DFT results

[r2SCAN with half a core hole] amorphous In-Zn-O with In:Zn = 1:1, O atom (neighbours Zn at 2.04 Å (which has 5 O), In at 2.11 Å (6 O), In at 2.18 Å (3 O), In at 2.23 Å (6 O); 3.4 Å from the defect) at an O vacancy (charge 0; the missing O was bonded to 2 In and 2 Zn; nearest metals In at 1.4 Å, Zn at 1.7 Å, In at 2.6 Å, Zn at 2.7 Å and Zn at 3.0 Å), 1 eV line broadening, absolute energy scale set by the measured peak of ZnO (remark: not checked against measurements; a learned potential made the glass; it may ionize in a larger cell): peak cross-section of the O K-edge absorption (1st of 2 peaks) = 1.15 Mb, peak cross-section of the O K-edge absorption (2nd of 2 peaks) = 0.89 Mb
[r2SCAN with a full core hole] amorphous In-Zn-O with In:Zn = 2:1, O atom (neighbours In at 2.04 Å (which has 5 O), In at 2.10 Å (5 O), In at 2.10 Å (5 O); 3.03 Å from the defect) at an O vacancy (charge +2; the missing O was bonded to 4 In and 1 Zn; nearest metals Zn at 2.3 Å, In at 2.4 Å, In at 2.4 Å, In at 2.5 Å and In at 2.8 Å), 1 eV line broadening, absolute energy scale set by the measured peak of ZnO (remark: not checked against measurements; a learned potential made the glass; includes a lasting rearrangement of the glass): peak cross-section of the O K-edge absorption (1st of 4 peaks) = 0.97 Mb, peak cross-section of the O K-edge absorption (2nd of 4 peaks) = 0.64 Mb, peak cross-section of the O K-edge absorption (3rd of 4 peaks) = 0.74 Mb, peak cross-section of the O K-edge absorption (4th of 4 peaks) = 0.32 Mb
[r2SCAN with a full core hole] amorphous In-Zn oxide (In:Zn = 1:5), O atom (neighbours Zn at 2.11 Å (which has 5 O), In at 2.15 Å (5 O), In at 2.19 Å (6 O), In at 2.25 Å (6 O)), defect-free, quenched sample 1, rearranged to a lower form, 1 eV broadening, energy scale calibrated to ZnO's measured peak (remark: not checked against measurements; a learned potential made the glass): peak cross-section of the O K-edge absorption (1st of 3 peaks) = 1.05 Mb, peak cross-section of the O K-edge absorption (2nd of 3 peaks) = 0.82 Mb, peak cross-section of the O K-edge absorption (3rd of 3 peaks) = 0.54 Mb
[r2SCAN with half a core hole] amorphous 3:2:1 indium-gallium-zinc oxide, O atom (neighbours Ga at 1.85 Å (which has 4 O), In at 2.05 Å (5 O), In at 2.12 Å (6 O)), melt-quench model no. 4, without defects, 1 eV smearing, energy calibration from the experimental ZnO peak position (remark: not checked against measurements; a learned potential made the glass): peak cross-section of the O K-edge absorption (1st of 3 peaks) = 0.78 Mb, peak cross-section of the O K-edge absorption (2nd of 3 peaks) = 0.92 Mb, peak cross-section of the O K-edge absorption (3rd of 3 peaks) = 1.07 Mb
[r2SCAN with half a core hole] amorphous In-Ga-Zn oxide (In:Ga:Zn = 2:3:1), O atom (neighbours Ga at 1.84 Å (which has 4 O), In at 2.10 Å (5 O), In at 2.18 Å (6 O)), defect-free, quenched sample 8, 1 eV broadening, energy scale calibrated to ZnO's measured peak (remark: not checked against measurements; a learned potential made the glass): peak cross-section of the O K-edge absorption (1st of 4 peaks) = 1.26 Mb, peak cross-section of the O K-edge absorption (2nd of 4 peaks) = 0.78 Mb, peak cross-section of the O K-edge absorption (3rd of 4 peaks) = 0.90 Mb, peak cross-section of the O K-edge absorption (4th of 4 peaks) = 0.52 Mb
[r2SCAN with a full core hole] amorphous InGaZnO4 (cooled at 270 K/ps), O atom (neighbours Zn at 2.06 Å (which has 5 O), In at 2.10 Å (6 O), Zn at 2.12 Å (5 O), In at 2.21 Å (6 O)), defect-free, quenched sample 6, 1 eV broadening, energy scale calibrated to ZnO's measured peak (remark: not checked against measurements; a learned potential made the glass): peak cross-section of the O K-edge absorption (1st of 3 peaks) = 0.92 Mb, peak cross-section of the O K-edge absorption (2nd of 3 peaks) = 0.90 Mb, peak cross-section of the O K-edge absorption (3rd of 3 peaks) = 0.40 Mb
[r2SCAN with a full core hole] amorphous In-Zn-O with In:Zn = 1:2, O atom (neighbours Zn at 1.88 Å (which has 3 O), Zn at 1.99 Å (4 O), Zn at 2.14 Å (4 O), In at 2.20 Å (6 O); 3.05 Å from the defect) at an O vacancy (charge +2; the missing O was bonded to 4 Zn; nearest metals Zn at 2.0 Å, Zn at 2.1 Å, Zn at 2.3 Å, Zn at 2.5 Å and Zn at 3.5 Å), 1 eV line broadening, absolute energy scale set by the measured peak of ZnO (remark: not checked against measurements; a learned potential made the glass; includes a lasting rearrangement of the glass): peak cross-section of the O K-edge absorption (1st of 2 peaks) = 1.11 Mb, peak cross-section of the O K-edge absorption (2nd of 2 peaks) = 0.76 Mb
[r2SCAN with half a core hole] amorphous In-Ga-Zn oxide (In:Ga:Zn = 10:1:1), O atom (neighbours In at 2.07 Å (which has 5 O), In at 2.12 Å (6 O), In at 2.14 Å (6 O)), defect-free, quenched sample 7, 1 eV broadening, energy scale calibrated to ZnO's measured peak (remark: not checked against measurements; a learned potential made the glass): peak cross-section of the O K-edge absorption (1st of 4 peaks) = 0.95 Mb, peak cross-section of the O K-edge absorption (2nd of 4 peaks) = 0.93 Mb, peak cross-section of the O K-edge absorption (3rd of 4 peaks) = 0.93 Mb, peak cross-section of the O K-edge absorption (4th of 4 peaks) = 0.44 Mb
[r2SCAN with a full core hole] amorphous Ga-Zn-O with Ga:Zn = 1:5, O atom (of a hydroxyl; neighbours Zn at 1.94 Å (which has 4 O), Zn at 2.08 Å (4 O), Zn at 2.12 Å (4 O); H at 0.967 Å; 0.97 Å from the defect) at interstitial H (charge +1; as a hydroxyl; nearest metals Zn at 2.4 Å, Zn at 2.6 Å, Zn at 2.6 Å, Zn at 2.6 Å and Zn at 2.7 Å), 1 eV line broadening, absolute energy scale set by the measured peak of ZnO (remark: not checked against measurements; a learned potential made the glass): peak cross-section of the O K-edge absorption (1st of 3 peaks) = 0.98 Mb, peak cross-section of the O K-edge absorption (2nd of 3 peaks) = 1.39 Mb, peak cross-section of the O K-edge absorption (3rd of 3 peaks) = 0.47 Mb
[r2SCAN with a full core hole] amorphous 4:1:1 indium-gallium-zinc oxide, O atom (neighbours Zn at 1.90 Å (which has 3 O), In at 2.11 Å (5 O), In at 2.14 Å (6 O), In at 2.46 Å (6 O); 2.28 Å from the defect) at an O vacancy (charge +2; the missing O was bonded to 2 In and 1 Zn; nearest metals In at 2.3 Å, Zn at 2.4 Å, In at 2.6 Å, Zn at 2.9 Å and In at 3.1 Å), 1 eV line broadening, absolute energy scale set by the measured peak of ZnO (remark: not checked against measurements; a learned potential made the glass): peak cross-section of the O K-edge absorption (1st of 3 peaks) = 0.91 Mb, peak cross-section of the O K-edge absorption (2nd of 3 peaks) = 0.88 Mb, peak cross-section of the O K-edge absorption (3rd of 3 peaks) = 0.37 Mb
[LAK with a full core hole on r2SCAN geometries] amorphous In2O3, O atom (neighbours In at 2.05 Å (which has 4 O), In at 2.09 Å (5 O), In at 2.10 Å (6 O); 2.91 Å from the defect) at an O vacancy (charge 0; the missing O was bonded to 4 In; nearest metals In at 1.9 Å, In at 2.1 Å, In at 2.3 Å, In at 2.8 Å and In at 3.9 Å), 1 eV line broadening, absolute energy scale set by the measured peak of ZnO (remark: not checked against measurements; a learned potential made the glass; the structure isn't a minimum in HSE06; it may ionize in a larger cell): peak cross-section of the O K-edge absorption (1st of 2 peaks) = 0.84 Mb, peak cross-section of the O K-edge absorption (2nd of 2 peaks) = 0.67 Mb
[r2SCAN with half a core hole] amorphous In-Ga oxide (In:Ga = 3:1), O atom (neighbours In at 2.14 Å (which has 4 O), In at 2.15 Å (5 O), In at 2.29 Å (5 O), In at 2.37 Å (6 O)), defect-free, quenched sample 6, 1 eV broadening, energy scale calibrated to ZnO's measured peak (remark: not checked against measurements; a learned potential made the glass): peak cross-section of the O K-edge absorption (1st of 3 peaks) = 1.68 Mb, peak cross-section of the O K-edge absorption (2nd of 3 peaks) = 0.79 Mb, peak cross-section of the O K-edge absorption (3rd of 3 peaks) = 0.63 Mb
[r2SCAN with half a core hole] amorphous 1:4:1 indium-gallium-zinc oxide, O atom (neighbours Ga at 1.90 Å (which has 4 O), Ga at 1.92 Å (4 O), In at 2.08 Å (4 O); 2.44 Å from the defect) at an O vacancy (charge 0; the missing O was bonded to 3 Ga; nearest metals Ga at 1.4 Å, Ga at 1.7 Å, Ga at 2.0 Å, Ga at 3.3 Å and Ga at 3.7 Å), 1 eV line broadening, absolute energy scale set by the measured peak of ZnO (remark: not checked against measurements; a learned potential made the glass; includes a lasting rearrangement of the glass): peak cross-section of the O K-edge absorption (1st of 3 peaks) = 0.92 Mb, peak cross-section of the O K-edge absorption (2nd of 3 peaks) = 1.57 Mb, peak cross-section of the O K-edge absorption (3rd of 3 peaks) = 0.45 Mb
[r2SCAN with half a core hole] amorphous In-Zn-O with In:Zn = 1:3, O atom (of a hydroxyl; neighbours Zn at 2.04 Å (which has 4 O), Zn at 2.05 Å (4 O), In at 2.21 Å (6 O); H at 1.005 Å; 1.01 Å from the defect) at interstitial H (charge +1; as a hydroxyl; nearest metals Zn at 2.3 Å, Zn at 2.4 Å, In at 2.7 Å, Zn at 2.9 Å and Zn at 3.2 Å), 1 eV line broadening, absolute energy scale set by the measured peak of ZnO (remark: not checked against measurements; a learned potential made the glass; includes a lasting rearrangement of the glass): peak cross-section of the O K-edge absorption (1st of 3 peaks) = 1.04 Mb, peak cross-section of the O K-edge absorption (2nd of 3 peaks) = 1.47 Mb, peak cross-section of the O K-edge absorption (3rd of 3 peaks) = 0.54 Mb
[r2SCAN with half a core hole] amorphous 5:1:6 indium-gallium-zinc oxide, O atom (neighbours Zn at 1.92 Å (which has 4 O), In at 2.12 Å (6 O), Zn at 2.16 Å (5 O), In at 2.16 Å (5 O)), melt-quench model no. 7, without defects, 1 eV smearing, energy calibration from the experimental ZnO peak position (remark: not checked against measurements; a learned potential made the glass): peak cross-section of the O K-edge absorption (1st of 3 peaks) = 0.84 Mb, peak cross-section of the O K-edge absorption (2nd of 3 peaks) = 0.92 Mb, peak cross-section of the O K-edge absorption (3rd of 3 peaks) = 0.48 Mb
[LAK with a full core hole on r2SCAN geometries] amorphous Ga-Zn-O with Ga:Zn = 1:2, O atom (of a hydroxyl; neighbours Zn at 2.00 Å (which has 4 O), Zn at 2.05 Å (4 O), Zn at 2.34 Å (5 O); H at 0.981 Å; 0.98 Å from the defect) at interstitial H (charge +1; as a hydroxyl; nearest metals Zn at 2.3 Å, Zn at 2.4 Å, Ga at 2.6 Å, Zn at 2.7 Å and Zn at 3.1 Å), 1 eV line broadening, absolute energy scale set by the measured peak of ZnO (remark: not checked against measurements; a learned potential made the glass; includes a lasting rearrangement of the glass): peak cross-section of the O K-edge absorption (1st of 3 peaks) = 1.38 Mb, peak cross-section of the O K-edge absorption (2nd of 3 peaks) = 1.29 Mb, peak cross-section of the O K-edge absorption (3rd of 3 peaks) = 0.38 Mb